{"compound": "Mn2FeGe", "space_group": "F-43m", "method": "r2SCAN meta-GGA", "Drude plasma energy ħΩ_p [eV]": 2.48, "root mean square (RMS) electron velocity on the Fermi surface [×10⁵ m/s]": 2.26, "ρλ [×10⁻¹⁶ Ω m²]": 19.8}
{"compound": "Ru3Al2Sn", "space_group": "P4/mmm, tetragonal", "method": "r2SCAN meta-GGA", "Drude plasma energy ħΩ_p [eV]": 6.46, "root mean square (RMS) electron velocity on the Fermi surface [×10⁵ m/s]": 5.73, "ρλ [×10⁻¹⁶ Ω m²]": 8.43, "smallest intraband plasma frequency [eV]": 6.02, "maximum plasma energy ħω_p [eV]": 6.67, "resistivity–mean free path product along the best axis [×10⁻¹⁶ Ω m²]": 8.03}
{"compound": "Zr4Mo2C3P3", "space_group": "C2/c, monoclinic", "method": "r2SCAN meta-GGA", "Drude plasma energy ħΩ_p [eV]": 2.53, "root mean square (RMS) electron velocity on the Fermi surface [×10⁵ m/s]": 3.55, "ρλ [×10⁻¹⁶ Ω m²]": 28.6, "smallest intraband plasma frequency [eV]": 2.38, "maximum plasma energy ħω_p [eV]": 2.69, "resistivity–mean free path product along the best axis [×10⁻¹⁶ Ω m²]": 25.0}
{"compound": "Sm8CrTe13Cl", "space_group": "Cmc21", "method": "r2SCAN+rVV10", "Drude plasma energy ħΩ_p [eV]": 0.42, "root mean square (RMS) electron velocity on the Fermi surface [×10⁵ m/s]": 2.06, "ρλ [×10⁻¹⁶ Ω m²]": 680, "smallest intraband plasma frequency [eV]": 0.37, "maximum plasma energy ħω_p [eV]": 0.50, "resistivity–mean free path product along the best axis [×10⁻¹⁶ Ω m²]": 584}
{"compound": "Sc2Zn3Al", "space_group": "Fmmm, orthorhombic", "method": "r2SCAN meta-GGA", "Drude plasma energy ħΩ_p [eV]": 4.85, "root mean square (RMS) electron velocity on the Fermi surface [×10⁵ m/s]": 5.48, "ρλ [×10⁻¹⁶ Ω m²]": 12.1, "smallest intraband plasma frequency [eV]": 4.10, "maximum plasma energy ħω_p [eV]": 5.98, "resistivity–mean free path product along the best axis [×10⁻¹⁶ Ω m²]": 8.76}
{"compound": "Mg3Pt4Al", "space_group": "P4/mmm, tetragonal", "method": "r2SCAN meta-GGA", "Drude plasma energy ħΩ_p [eV]": 6.02, "root mean square (RMS) electron velocity on the Fermi surface [×10⁵ m/s]": 8.57, "ρλ [×10⁻¹⁶ Ω m²]": 13.6, "smallest intraband plasma frequency [eV]": 5.99, "maximum plasma energy ħω_p [eV]": 6.10, "resistivity–mean free path product along the best axis [×10⁻¹⁶ Ω m²]": 13.0}
{"compound": "Ti3Pd2Al2", "space_group": "R-3m, rhombohedral", "method": "r2SCAN meta-GGA", "Drude plasma energy ħΩ_p [eV]": 2.32, "root mean square (RMS) electron velocity on the Fermi surface [×10⁵ m/s]": 3.27, "ρλ [×10⁻¹⁶ Ω m²]": 31.9, "smallest intraband plasma frequency [eV]": 2.23, "maximum plasma energy ħω_p [eV]": 2.50, "resistivity–mean free path product along the best axis [×10⁻¹⁶ Ω m²]": 29.6}
{"compound": "Ta2V4Ga3N3", "space_group": "C2/c, monoclinic", "method": "r2SCAN meta-GGA", "Drude plasma energy ħΩ_p [eV]": 2.64, "root mean square (RMS) electron velocity on the Fermi surface [×10⁵ m/s]": 2.79, "ρλ [×10⁻¹⁶ Ω m²]": 21.3, "smallest intraband plasma frequency [eV]": 1.47, "maximum plasma energy ħω_p [eV]": 3.12, "resistivity–mean free path product along the best axis [×10⁻¹⁶ Ω m²]": 15.7}
{"compound": "Ba4N2F", "space_group": "R-3m, rhombohedral", "method": "r2SCAN+rVV10", "Drude plasma energy ħΩ_p [eV]": 1.73, "root mean square (RMS) electron velocity on the Fermi surface [×10⁵ m/s]": 3.00, "ρλ [×10⁻¹⁶ Ω m²]": 52.4, "smallest intraband plasma frequency [eV]": 0.64, "maximum plasma energy ħω_p [eV]": 2.07, "resistivity–mean free path product along the best axis [×10⁻¹⁶ Ω m²]": 37.5}
{"compound": "Ni7Sn8", "space_group": "P2/m", "method": "r2SCAN meta-GGA", "Drude plasma energy ħΩ_p [eV]": 4.13, "root mean square (RMS) electron velocity on the Fermi surface [×10⁵ m/s]": 5.54, "ρλ [×10⁻¹⁶ Ω m²]": 17.3, "smallest intraband plasma frequency [eV]": 2.62, "maximum plasma energy ħω_p [eV]": 5.53, "resistivity–mean free path product along the best axis [×10⁻¹⁶ Ω m²]": 10.3}
{"compound": "Sc2WB6", "space_group": "P6/mmm, hexagonal", "method": "r2SCAN meta-GGA", "Drude plasma energy ħΩ_p [eV]": 3.74, "root mean square (RMS) electron velocity on the Fermi surface [×10⁵ m/s]": 6.89, "ρλ [×10⁻¹⁶ Ω m²]": 24.8, "smallest intraband plasma frequency [eV]": 3.59, "maximum plasma energy ħω_p [eV]": 3.81, "resistivity–mean free path product along the best axis [×10⁻¹⁶ Ω m²]": 24.2}
{"compound": "Sc2AuAl2", "space_group": "P4/mbm, tetragonal", "method": "r2SCAN meta-GGA", "Drude plasma energy ħΩ_p [eV]": 2.90, "root mean square (RMS) electron velocity on the Fermi surface [×10⁵ m/s]": 3.11, "ρλ [×10⁻¹⁶ Ω m²]": 19.2, "smallest intraband plasma frequency [eV]": 2.68, "maximum plasma energy ħω_p [eV]": 3.29, "resistivity–mean free path product along the best axis [×10⁻¹⁶ Ω m²]": 14.5}